Calculated properties

In3GaP3Sb in Cm, +3% uniaxial strain along [010]; r²SCAN; energy relative to the unstrained cell 5.780 meV/atom; uniaxial stress, positive in tension 2.354 GPa
AgZnIn2 in R-3m, #166, +2.4% (0001) biaxial strain; PET-OMAD-S (machine-learned potential); energy relative to the unstrained cell 4.940 meV/atom; mean in-plane stress, positive in tension 1.562 GPa